transition-state theory on r2SCAN+rVV10 run on non-crystalline HfO2 with 6.7 surface OH groups per square nanometer, reaction C3H7Cl2OSi* + H2O → C3H8Cl2OSi + OH* at a full inhibitor layer of trichloro(propyl)silane (bound by Si(nPr)Cl3 + H* → SiC3H7Cl2* + HCl; 2.5 per nm²), 1.19 nm² cell, gas at 10 Pa (remark: this method missed its lab check on layers' densities and losses; one patch of a glass that a learned potential made; the loss may only thin the layer) finished: log10 of the net turnover frequency in s⁻¹ at 150 °C, neglecting competing reactions = -3.6, log10 of the net turnover frequency in s⁻¹ at 250 °C, neglecting competing reactions = -2.1, log10 of the net turnover frequency in s⁻¹ at 350 °C, neglecting competing reactions = -1.6, log10 of the net turnover frequency in s⁻¹ at 450 °C, neglecting competing reactions = -1.3
transition-state theory on r2SCAN+rVV10 run on non-crystalline Al2O3 with 7.2 surface OH groups per square nanometer, reaction O-[C4H12NSi]* + AlMe2(OiPr) → O-AlMe(OiPr)* + [C4H12NSi]Me (AlMe2(OiPr) = isopropoxodimethylaluminium) at a full inhibitor layer of bis(dimethylamino)dimethylsilane (bound by SiMe2(NMe2)2 + H* → SiC4H12N* + C2H7N; 1.8 per nm²), 1.11 nm² cell, gas at 10 Pa (remark: not checked against measurements; one patch of a glass that a learned potential made; the slab has a lower form; with estimated vibrations) finished: log10 of the net turnover frequency in s⁻¹ at 150 °C, neglecting competing reactions = -19.3, log10 of the net turnover frequency in s⁻¹ at 250 °C, neglecting competing reactions = -13.2, log10 of the net turnover frequency in s⁻¹ at 350 °C, neglecting competing reactions = -10.4
transition-state theory on optB88-vdW//r2SCAN+rVV10 run on model SiOCH: methylated a-SiO2, 2.8 Si-CH3 nm⁻², 1.4 OH nm⁻², reaction O-H* + Ru(PhEt)(Et-chd) → O-Ru(PhEt)(Et-chd·H)* (Ru(PhEt)(Et-chd) = (1-ethyl-1,4-cyclohexadiene)(ethylbenzene)ruthenium) at a full inhibitor layer of (dimethylamino)trimethylsilane (bound by SiMe3(NMe2) + H* → SiC3H9* + C2H7N; 0.7 per nm²), 1.45 nm² cell, gas at 10 Pa (remark: not checked against measurements; a spectator ligand has slipped on or left its metal; crowded by its periodic images; one patch of a glass that a learned potential made; the product can fall back, so it assumes a further step that takes 1 s; the slab may have a lower form; with estimated vibrations) finished: log10 of the net turnover frequency in s⁻¹ at 150 °C, neglecting competing reactions = -14.2, log10 of the net turnover frequency in s⁻¹ at 250 °C, neglecting competing reactions = -12.9, log10 of the net turnover frequency in s⁻¹ at 350 °C, neglecting competing reactions = -13.4
transition-state theory on rev-vdW-DF2//r2SCAN+rVV10 run on clean Cu(111) surface, reaction Hf(OtBu)4 → Hf(OtBu)3* + OtBu* (Hf(OtBu)4 = tetrakis(tert-butoxo)hafnium) at a full inhibitor layer of ethanol (bound by EtOH → C2H5O* + ½ H2; 4.7 per nm²), 1.48 nm² cell, gas at 10 Pa (remark: not checked against measurements; the inhibitors move aside, over an unknown barrier; the product can fall back, so it assumes a further step that takes 1 s; with estimated vibrations) finished: log10 of the net turnover frequency in s⁻¹ at 150 °C, neglecting competing reactions = -44.7, log10 of the net turnover frequency in s⁻¹ at 250 °C, neglecting competing reactions = -39.2, log10 of the net turnover frequency in s⁻¹ at 350 °C, neglecting competing reactions = -35.4
transition-state theory on rev-vdW-DF2//r2SCAN+rVV10 run on clean W(110) surface, reaction Hf(NEtMe)4 → C12H31HfN4* + H* (by C-H scission; Hf(NEtMe)4 = tetrakis(ethylmethylamido)hafnium), 1.13 nm² cell, gas at 10 Pa (remark: this method missed its lab check on sticking probabilities; crowded by its periodic images) finished: log10 of the net turnover frequency in s⁻¹ at 150 °C, neglecting competing reactions = 4.1, log10 of the net turnover frequency in s⁻¹ at 250 °C, neglecting competing reactions = 4.1, log10 of the net turnover frequency in s⁻¹ at 350 °C, neglecting competing reactions = 4.0, log10 of the net turnover frequency in s⁻¹ at 450 °C, neglecting competing reactions = 4.0
transition-state theory on r2SCAN+rVV10 run on bare Ir(111), reaction SiMe3(NMe2) → SiMe3* + NMe2* (SiMe3(NMe2) = (dimethylamino)trimethylsilane), 1.02 nm² cell, gas at 10 Pa (remark: this method missed its lab check on sticking probabilities; a structure isn't fully relaxed; the product can fall back, so it assumes a further step that takes 1 s; with estimated vibrations) finished: log10 of the net turnover frequency in s⁻¹ at 150 °C, neglecting competing reactions = -0.7, log10 of the net turnover frequency in s⁻¹ at 250 °C, neglecting competing reactions = 0.2, log10 of the net turnover frequency in s⁻¹ at 350 °C, neglecting competing reactions = -1.7, log10 of the net turnover frequency in s⁻¹ at 450 °C, neglecting competing reactions = -3.6
transition-state theory on r2SCAN+rVV10 run on clean Ru(0001) surface, reaction [C5H7O2]* + HfCp2Cl2 → Cl* + [C5H7O2]Hf(C5H5)2Cl* (HfCp2Cl2 = dichlorobis(cyclopentadienyl)hafnium) at a full inhibitor layer of acetylacetone (enol) (bound by Hacac → C5H7O2* + ½ H2; 2.5 per nm²), less one molecule per cell,, 1.57 nm² cell, gas at 10 Pa (remark: not checked against measurements; the product can fall back, so it assumes a further step that takes 1 s; with estimated vibrations) finished: log10 of the net turnover frequency in s⁻¹ at 150 °C, neglecting competing reactions = 1.6, log10 of the net turnover frequency in s⁻¹ at 250 °C, neglecting competing reactions = -1.0, log10 of the net turnover frequency in s⁻¹ at 350 °C, neglecting competing reactions = -3.1
transition-state theory on rev-vdW-DF2//r2SCAN+rVV10 run on clean TiN(100), reaction MoCl5 → MoCl5* (between the inhibitors) at a full inhibitor layer of methanethiol (bound by MeSH → CH3S* + ½ H2; 6.2 per nm²), 1.78 nm² cell, gas at 10 Pa (remark: not checked against measurements; from a constrained structure, not a true saddle; its electronic state is in doubt; the adsorbed precursor is ionized, so this holds only at about one per cell; the product can fall back, so it assumes a further step that takes 1 s; the top may be a constrained point on the way into the layer; with estimated vibrations) finished: log10 of the net turnover frequency in s⁻¹ at 250 °C, neglecting competing reactions = 1.7, log10 of the net turnover frequency in s⁻¹ at 400 °C, neglecting competing reactions = -2.1, log10 of the net turnover frequency in s⁻¹ at 550 °C, neglecting competing reactions = -4.4